| Formula | Symmetry | Case | Theory | Remark | Result |
|---|---|---|---|---|---|
| α-cristobalite SiO$_2$(101) surface with 4.9 single silanol groups per nm² | - | C atom (bonded to 3 H and C; one of 3 alike) of intact adsorbed Y(MeCp)3, adsorbate coverage of 0.61 per nm² | HSE06 ΔSCF on r²SCAN+rVV10 geometries | not checked against measurements | core-level C 1s binding-energy shift (relative to C bonded to 3 H and C in gaseous Y(MeCp)3) -0.46 eV |
| monoclinic hafnia | P2$_1$/c | $\mathrm{C_{O}}$-$\mathrm{Si_{Hf}}$ pair, charge -2, on the O site with 4 Hf at 2.14 to 2.25 Å, atom: C with 1 Si at 1.84 Å and 3 Hf at 2.24 to 2.30 Å, part of the defect | HSE06 ΔSCF on r²SCAN geometries | such values missed their lab check | C 1s binding energy minus that of interstitial carbon in charge state +4 -11.73 eV |
| adsorbate-free Ru (0001) facet | - | C atom (in C13H17HfO; bonded to 3 H and C; C-C 1.47 Å) of reacted Hf(MeCp)2Me(OMe) (split into C13H17HfO (on Ru) and CH3 (on Ru)), adsorbate coverage of 0.63 per nm² | r²SCAN ΔSCF on r²SCAN+rVV10 geometries | not checked against measurements; other products may be lower | core-level C 1s binding-energy shift (relative to C bonded to 3 H and C in gaseous Hf(MeCp)2Me(OMe), after adding the adsorbate-free surface's work function) -0.65 eV; initial-state part of the C 1s shift (relative to C bonded to 3 H and C in gaseous Hf(MeCp)2Me(OMe), after adding the adsorbate-free surface's work function) 2.00 eV; final-state (screening) part of the C 1s shift (relative to C bonded to 3 H and C in gaseous Hf(MeCp)2Me(OMe), after adding the adsorbate-free surface's work function) -2.65 eV |
| diamond cubic silicon | - | $\mathrm{C_{i}}$-$\mathrm{N_{i}}$ pair, charge -1, atom: C with 3 Si at 1.77 to 1.80 Å, part of the defect | HSE06 ΔSCF on r²SCAN geometries | such values missed their lab check; one k-point can split like atoms by about 0.3 eV | ΔE$_B$(C 1s) relative to C_Si (q = 0) -3.46 eV |